YNiMnZn (R3m, no. 160) / r2SCAN+SOC / density of electronic states g(E) within roughly 0.2 eV on either side of the Fermi level: 0.527 states/eV per atom / highest spin magnetic moment among all atomic sites: 3.780 μ_B / largest absolute orbital contribution to an atom's magnetic moment: 0.019 μ_B
LaRh2Cu4 (I4/mmm, no. 139) / r2SCAN-L / density of electronic states g(E) within roughly 0.2 eV on either side of the Fermi level: 0.923 states/eV per atom
ScPt2Sn (P63/mmc) / DFT-LDA / density of electronic states g(E) within roughly 0.2 eV on either side of the Fermi level: 0.450 states/eV per atom
AgNiIn3 (P3m1, no. 156) / TM / density of electronic states g(E) within roughly 0.2 eV on either side of the Fermi level: 0.229 states/eV per atom